Computed values

Within r2SCAN on r2SCAN+rVV10 geometries, intact adsorbed SiMe3(NMe2) on dried amorphous SiO2 surface with strained, exposed Si and a free OH density of 1.4 nm⁻² (θ = 0.69 nm⁻²) (remark: one small patch, and a learned potential made the glass; the surface is metastable, as it has a lower form) is found to have a vacuum level with the adsorbate relative to that of the adsorbate-free surface of -1.20 eV.
Within r2SCAN on r2SCAN+rVV10 geometries, intact adsorbed SiMe3(NMe2) on hydroxylated monoclinic HfO2 (-111) facet with 2.3 terminal OH and 2.3 μ-OH groups per nm² (θ = 0.76 nm⁻²) is found to have a vacuum level with the adsorbate relative to that of the adsorbate-free surface of -0.56 eV.
Reacted SiMe2Cl2 (split into C2H6ClSi (on O) and Cl (with no bond to the surface)) on amorphous Al2O3 bearing 7.2 OH groups per square nanometer (θ = 0.90 nm⁻²) was studied in r2SCAN on r2SCAN+rVV10 geometries (remark: one small patch, and a learned potential made the glass; the surface is metastable, as it has a lower form; other products may be lower), where its vacuum level with the adsorbate relative to that of the adsorbate-free surface equals 0.48 eV.
Within r2SCAN on r2SCAN+rVV10 geometries, reacted SnCl4 (split into Cl2Sn (on Si) and 2 × Cl (on Si)) on bare Si(100), with buckled dimers (p(2×2)) (coverage 0.85 per nm²) (remark: other products may be lower) is found to have a vacuum level with the adsorbate relative to that of the adsorbate-free surface of -0.27 eV.